Calculated properties

PET-MAD-S 1.6+D3(BJ) (machine-learned potential) predicts that a sheet of Li2Mo6P3Cl3 in Pm (2 layers) has a cleaving energy of 0.44 J/m^2.
DFT (PBEsol) predicts that BaSrZrTiO6 in F-43m has a modulus of rigidity (Hill average) of 101.3 GPa, a modulus of elasticity (Hill average) of 254.2 GPa, a Voigt-Reuss-Hill Poisson ratio ν_VRH of 0.255, a polycrystalline longitudinal sound velocity of 7.314 km/s, a polycrystalline transverse sound velocity of 4.196 km/s and a Debye temperature from elastic wave velocities of 586.1 K.
DFT (r2SCAN) predicts that a nanosheet of Mn₂NiPtCl₈ (remark: not the ground state) has a calculated band gap Eg of 1.00 eV.
DFT (PBEsol) gives the (010) surface of Fe₃Co in Immm (film thickness 5.9 Å) an average nearest-neighbor distance of 2.397 Å, a distance between the top and bottom atomic planes of the slab of 3.954 Å and a minimum nearest-neighbour distance of 2.360 Å.